DFT (r2SCAN) predicts that PdLi2O3(1 3 1) in No. 12 has a surface energy per unit area of 1.30 J/m2.
VASP (rev-vdW-DF2) predicts that ATO-framework SiO2 at T = 230 K and P = 3.5 bar (unary Kr adsorption) has a barrier to molecular transport through the crystal of 0.266 RT and a log10 of the Henry coefficient in mmol g⁻¹ bar⁻¹ of 2.03.
DFT (r2SCAN) gives LiCu3Ge2O6 in C2/m a density of 5.86 g/cm³ and a crystal binding energy relative to isolated atoms of 4.61 eV atom⁻¹.
Our DFT code (r²SCAN) predicts that ZnTe, doped with 10^17.9 cm⁻³ P and 10^16 cm⁻³ Cl, grown at 475 °C with anion share 0.45 has a base-10 logarithm of the hole concentration per cm³ of 17.77, an acceptor transition level relative to the VBM of 0.0447 eV, a log10(compensating charge concentration [cm^-3]) of 15.98 and a thermodynamic supersaturation of 0.0623 eV.